Calculated properties

HISS gives hafnium on the silicon site near the HfO$_{2}$/silicon(001) interface (1.3 Å into the Si from interface 2, the lower (001) face of Si against HfO2, at a site bonded to 4 Si) (remark: one site in one model; includes a wider rearrangement of the stack; not converged with the cell's size; its depth differs with its charge) an effective electron correlation energy, U_eff, of the defect in charge state +1 of -1.19 eV.

DFT-r2SCAN gives a Ga vacancy near the interface of pseudomorphic Al0.25Ga0.75N on GaN(0001) (3.5 Å into the Al0.25Ga0.75N from interface 2, the N face, (000-1), of GaN against Al0.25Ga0.75N, at a site bonded to 4 N) (remark: one site in one model; the same calculation in HSE06 missed its lab check) an effective electron correlation energy, U_eff, of the defect in charge state -1 of 0.37 eV and an effective electron correlation energy, U_eff, of the defect in charge state -2 of 0.38 eV.